Computed values

crystal  space group  theory  plasma frequency [eV]  rms Fermi velocity ⟨v_F²⟩^(1/2) [×10⁵ m/s]  resistivity–mean free path product (ρλ) [×10⁻¹⁶ Ω m²]  lowest Drude plasma frequency [eV]  max. plasma freq. [eV]  product of resistivity and electron mean free path along the most favourable axis [×10⁻¹⁶ Ω m²]
Ce1 Co1 H2 Sn1  P63/mmc  r2SCAN  2.18  1.89  21.5  2.10  2.35  17.9